pristine MgO(100), Cl atom (in Cl3Ti; bonded to Ti, and to Mg of the surface) of the adsorbed product of the step TiCl4 → TiCl3* + Cl*, at a coverage of 0.71/nm²; r2SCAN on r2SCAN+rVV10 geometries (remark: the product may have lower forms); Bader charge of Cl (ground state) -0.70 e; Bader charge of Cl (with the core hole, counting its charge) 0.01 e; adsorbate's gain of Bader electrons with the core hole (which overstates the charge transfer) 0.21
bare hexagonal La2O3(0001), Cl atom (bonded to Si, and to La of the surface) of intact adsorbed SiMe3Cl, coverage 0.83 per nm²; r2SCAN on r2SCAN+rVV10 geometries (remark: at best metastable, as a reacted form is lower); Bader charge of Cl (ground state) -0.78 e
clean m-HfO2(-111), Cl atom (in C2H6ClSi; bonded to Si, and to Hf of the surface) of reacted SiMe2Cl2 (split into C2H6ClSi (on Hf and O) and Cl (on Hf)), at a coverage of 0.76/nm²; r2SCAN on r2SCAN+rVV10 geometries (remark: other products may be lower); Bader charge of Cl (ground state) -0.76 e; Bader charge of Cl (with the core hole, counting its charge) 0.00 e; adsorbate's gain of Bader electrons with the core hole (which overstates the charge transfer) 0.16
AlN(0001) with 3/4 ML of F (1 ML = one per top-layer Al atom), Cl atom (bonded to Al of the surface) of reacted SiH2Cl2 (split into ClH2Si (on Al and F) and Cl (on Al)), at a coverage of 1.00/nm²; r2SCAN on r2SCAN+rVV10 geometries (remark: the slab has an unscreened polarization field; other products may be lower); Bader charge of Cl (ground state) -0.78 e; Bader charge of Cl (with the core hole, counting its charge) 0.02 e; adsorbate's gain of Bader electrons with the core hole (which overstates the charge transfer) 0.17
H/Ge(100)-(2×1) (1 ML, one H per dimer atom), Cl atom (in Cl5Si2; bonded to Si; one of 5 alike) of the adsorbed product of the step Ge-H* + Si2Cl6 → Ge-Si(SiCl3)Cl2* + HCl (SiCl3 = trichlorosilyl), at a coverage of 0.78/nm²; r2SCAN on r2SCAN+rVV10 geometries (remark: the product may have lower forms); Bader charge of Cl (ground state) -0.73 e; Bader charge of Cl (with the core hole, counting its charge) 0.02 e; adsorbate's gain of Bader electrons with the core hole (which overstates the charge transfer) 0.30; range of the initial-state Cl 2p3/2 shifts over the like atoms (highest less lowest) 0.11 eV